reaction chd* → cyclo[CH2CHCHCHCHCH]* + H* on N/Ti-terminated TiN(100), chd: 1,3-cyclohexadiene
functional: r²SCAN+rVV10//rev-vdW-DF2
remark: not checked against measurements
ΔE of reaction with adsorbates at infinite separation: 0.00 eV

the reaction cyclo[CH(O)CHCHCHCHCH]* → cyclo[CCHCH(O)CHCHCH]* + H* on Rh(211)
functional: r²SCAN+rVV10//rev-vdW-DF2
remark: not checked against measurements; the slab's lower magnetic state isn't used
ΔE of reaction with adsorbates at infinite separation: 0.17 eV

a-Al₂O₃ with a surface OH coverage of 7.2 per nm², reaction O-H* + MoO2Cl2 → O-MoO2Cl* + HCl at a full inhibitor layer of iodoethane (bound by EtI + H* → C2H5* + HI; 4.5 per nm²), 1.11 nm² periodic slab model
functional: r²SCAN+rVV10
remark: not checked against measurements; one patch of a glass that a learned potential made; the slab has a lower form
ΔEr for forming the adsorbed products from the non-interacting reactants: -0.56 eV

W(110) with 3.5×10¹⁴ F/cm² on its terrace, etch step *WF2 + *F → WF3(g) (the W is an adatom, and takes F from the terrace), in-plane supercell area: 1.13 nm2
functional: RPBE//r²SCAN+rVV10
remark: not checked against measurements; the open-shell product is less sure
E_rxn to the isolated products: 4.00 eV
desorption energy (E_des) of the gas-phase product: 3.13 eV
desorption energy of the gaseous product from its lowest adsorbed form found: 4.11 eV

elementary step *AlH₃(N(CH₃)₃) → *AlH₃ + *N(CH₃)₃ on the (0001) surface of ruthenium
functional: rev-vdW-DF2
remark: this method puts whole depositions too far uphill
ΔE of reaction with adsorbates at infinite separation: 0.56 eV

decomposition of surface-bound CH₃C(CH₂)CH₂ to surface-bound CH₃C(CH)CH₂ and hydrogen adatom on Mo(321)
functional: rev-vdW-DF2
remark: not checked against measurements
ΔE of reaction with adsorbates at infinite separation: -0.30 eV

OH-terminated monoclinic HfO₂(-111) (2.3 terminal and 2.3 bridging OH nm⁻²), reaction Hf(NMe2)4 → Hf(NMe2)3* + NMe2* (with further changes of bonds; Hf(NMe2)4 = tetrakis(dimethylamido)hafnium), 1.31 nm² periodic slab model
functional: ωB97M-V//r²SCAN+rVV10
remark: not checked against measurements; other bonds change too
reaction energy from the separated reactants to the adsorbed products, with the surface annealed: -4.78 eV

the reaction SiHN(CH3)2* → SiN(CH3)2* + H* on Ni/Si-terminated NiSi(111)
functional: rev-vdW-DF2
remark: not checked against measurements
ΔE of reaction with adsorbates at infinite separation: -0.34 eV

Pt(CH₂CHCH₂)(CH₂CHCH)* → Pt(CH₂CHCH₂)* + CH₂CHCH* reaction on silicon-terminated PtSi(011) (axes b < a < c)
functional: optB88-vdW//rev-vdW-DF2
remark: this method puts whole depositions too far uphill
ΔE of reaction with adsorbates at infinite separation: -0.20 eV

SiOCH model surface of methylated a-SiO₂ (2.8 Si-CH₃/nm², 1.4 OH/nm²), reaction O-H* + Hf(MeCp)2Me2 → O-Hf(MeCp)Me2* + MeCpH (Hf(MeCp)2Me2 = dimethylbis(methylcyclopentadienyl)hafnium), 1.45 nm² periodic slab model
functional: r²SCAN+rVV10
remark: not checked against measurements; one patch of a glass that a learned potential made; the slab may have a lower form
ΔEr for forming the adsorbed products from the non-interacting reactants: -0.92 eV
overall reaction energy, separated reactants to separated products: -0.43 eV
product desorption energy: 0.49 eV

the reaction CH2OH* → HCHO* + H* on Al/Sc-terminated Al3Sc(111)
functional: optB88-vdW//rev-vdW-DF2
remark: not checked against measurements
ΔE of reaction with adsorbates at infinite separation: -1.21 eV

decomposition of adsorbed Ta(CH₃)(NH)Cl₂ to adsorbed Ta(CH₃)NCl₂ and adsorbed H on the nitrogen-terminated (10-11) face of ε-TaN
functional: optB88-vdW//rev-vdW-DF2
remark: this method puts whole depositions too far uphill
ΔE of reaction with adsorbates at infinite separation: -0.75 eV

unpassivated AlN(10-10) surface, etch step *AlCl + HCl(g) → *AlCl-Cl + H (on 1 N) (HCl splitting its H-Cl bond; once the site has reacted with 1 HCl), lateral cell size: 0.93 nm²
functional: RPBE//r²SCAN+rVV10
remark: not checked against measurements; other bonds change too; the product isn't quite the equation's
energy of the product state with respect to the non-interacting reactants: -2.31 eV

clean (111) surface of copper, reaction Hf(NMe2)4 → Hf(NMe2)3* + NMe2* (Hf(NMe2)4 = tetrakis(dimethylamido)hafnium) at a full inhibitor layer of methanesulfonic acid (bound by MeSO3H → CH3SO3* + ½ H2; 5.4 per nm²), 1.48 nm² periodic slab model
functional: optB88-vdW//r²SCAN+rVV10
remark: not checked against measurements; other bonds change too; the inhibitors move aside, over an unknown barrier; the reference layer relaxed to a lower form
ΔEr for forming the adsorbed products from the non-interacting reactants: 0.06 eV

the reaction cyclo[C(CHC)CHCHCHCH]* → cyclo[C(CHC)CCHCHCH]* + H* on Ir(111)
functional: optB88-vdW//rev-vdW-DF2
remark: not checked against measurements
ΔE of reaction with adsorbates at infinite separation: 0.61 eV

H-covered (0001) surface of GaN, reaction In(CH3)3(g) + H* → In(CH3)2* + CH4(g) (exchange with a surface group; the molecule's C atom bonds to the surface group's H atom, and the rest of the molecule stays on the surface) at a surface Ga atom, θ_H = 0.75 ML, cell area 1.05 nm²
functional: rev-vdW-DF2//r²SCAN+rVV10
remark: not checked against measurements; other bonds change too; the product isn't quite the equation's
reaction energy ΔE, separated reactants → separated products: -0.13 eV
energy change from separated reactants to products still adsorbed on the surface: -0.26 eV
E_des of the gaseous product: 0.13 eV

otherwise H-covered germanium(001)-2×1, strained by +1.5% in-plane, reaction Cl* + H* → HCl(g) (recombinative desorption) at the two atoms of one dimer (Ge-Cl and Ge-H), 2.64 nm² simulation cell
functional: RPBE//r²SCAN+rVV10
remark: not checked against measurements
energy of reaction to the separated products: 1.46 eV

2×1-reconstructed Si₀.₅Ge₀.₅(100) surface, one Cl per dimer atom, etch step (*Si)2GeCl2 → the surface without it + GeCl2(g) (GeCl2 leaving; once the site has reacted with 1 Cl2), initial bond lengths at one Ge site: Ge–Cl 2.14 and 2.24 Å, Ge–Si 2.37 and 2.46 Å, cell area 1.22 nm²
functional: HSE06-D3(BJ)//r²SCAN+rVV10
remark: not checked against measurements; includes the strain of a crowded layer; one random arrangement of the alloy
reaction energy excluding product desorption: 0.86 eV

clean AlAs(110) surface, reaction N (adatom) + As (top layer) → N (top layer) + As (adatom) (an adatom's exchange into the top layer), 1.36 nm² simulation cell
functional: rev-vdW-DF2//r²SCAN+rVV10
remark: not checked against measurements
net energy change on reaction, ΔE: -1.16 eV
energy of reaction to the product, lowest-energy site found: -1.31 eV

a-Si₃N₄ (4.3 F nm⁻², 4.3 NH nm⁻²), etch step (*N)2SiF2 + HF(g) + NH3(g) → (*N)SiF3 + *NH + NH3(g) (HF breaking the Si-N back bond, with NH3 as the proton's relay; once the site has reacted with 1 HF), Si center, neighbors before reaction F (1.58 Å), F (1.58 Å), N (1.72 Å) and N (1.74 Å), scission of the 1.72 Å bond, 1.16 nm² cell
functional: r²SCAN+rVV10
remark: not checked against measurements; its edge-sharing tetrahedra may be unusually reactive; one patch of a glass that a learned potential made; one site of one small amorphous model; the surface is metastable, as it has a lower form
overall reaction energy (isolated reactants to isolated products): -1.09 eV
relative energy of the adsorbed product state (separated reactants = 0): -1.53 eV

CH₂OH(ads) → CH₂(ads) + OH(ads) on Al₃Ta(110) with Al termination
functional: rev-vdW-DF2
remark: not checked against measurements
ΔE of reaction with adsorbates at infinite separation: -1.38 eV

native copper oxide modeled as Cu₂O(100) with 5.6 bridging OH nm⁻², reaction O-H* + Ru(EtCp)(NC4H4) → O-Ru(NC4H4)* + EtCpH (Ru(EtCp)(NC4H4) = (ethylcyclopentadienyl)(pyrrolyl)ruthenium), 1.43 nm² periodic slab model
functional: r²SCAN+rVV10
remark: not checked against measurements
ΔEr for forming the adsorbed products from the non-interacting reactants: 0.32 eV
overall reaction energy, separated reactants to separated products: 1.15 eV
product desorption energy: 0.83 eV

amorphous Si₃₆N₂₂C₂₈H₅₄ (SiCN:H, [H] = 39 at.%), reaction Si-H + CH3OH → Si-OCH3 + H2 of one molecule with one Si-H bond, one site selected for low TS energy, d(Si–H) = 1.49 Å, attacked Si with 1 H, 2 N and 1 C neighbors, leaving H with 1 Si
functional: r²SCAN on r²SCAN+rVV10 geometries
remark: the same calculation in r2SCAN+rVV10 missed its lab check on reaction energies; the glass is a bond-switching model
final-state energy relative to the free reactant molecule and pristine glass (by-product in the gas phase, negative if exoergic): -0.85 eV

bare anatase TiO2(001), etch step HF(g) → F (on 1 Ti) + H (on 1 O) (HF splitting its H-F bond, starting over Ti and O), 1.28 nm² cell
functional: r²SCAN+rVV10
remark: not checked against measurements
reaction energy ΔEr from the isolated reactants to the product: -2.65 eV